First-principles data

With DFT-HSE06, we obtain for Sn2MoO6 [Cmmm, no. 65] (remark: without LO-TO splitting) a highest optical phonon frequency at Γ of 777 cm-1. Calculations on V2Si2O7 [P-1, no. 2] with r2SCAN+U (remark: without LO-TO splitting) yield a highest optical phonon frequency at Γ of 1223 cm-1. With r2SCANh, we obtain for Cu2CdSiSeS3 [Cm] (remark: without LO-TO splitting) a highest optical phonon frequency at Γ of 506 cm-1. With r2SCAN+U, we obtain for Li4CoMn3(PO4)4 [Pm, no. 6] (remark: without LO-TO splitting) a highest optical phonon frequency at Γ of 1131 cm-1. With r2SCANh, we obtain for Sr6ScAl(BO3)6 [R-3, no. 148] (remark: without LO-TO splitting) a highest optical phonon frequency at Γ of 1357 cm-1. Calculations on X1-La2SiO5 with PBE0 (remark: without LO-TO splitting) yield a highest optical phonon frequency at Γ of 1010 cm-1. Calculations on Sc3Al5O12 [Ia-3d, no. 230] with r2SCAN0 (remark: without LO-TO splitting) yield a highest optical phonon frequency at Γ of 953 cm-1. With r2SCAN+U, we obtain for Sr4V4O11 [Pm, no. 6] (remark: without LO-TO splitting) a highest optical phonon frequency at Γ of 760 cm-1. Calculations on Ag2BeGeO4 [I-4, no. 82] with DFT-HSE06 (remark: without LO-TO splitting) yield a highest optical phonon frequency at Γ of 817 cm-1. Calculations on K2Cu3Ge5O14 [P-1, no. 2] with r2SCAN+U (remark: without LO-TO splitting) yield a highest optical phonon frequency at Γ of 898 cm-1. With r2SCAN+U, we obtain for In2V2O7 [I41md, no. 109] (remark: without LO-TO splitting) a highest optical phonon frequency at Γ of 785 cm-1. With r2SCANh, we obtain for GaAl2Sb3 [Cc] (remark: without LO-TO splitting) a highest optical phonon frequency at Γ of 325 cm-1.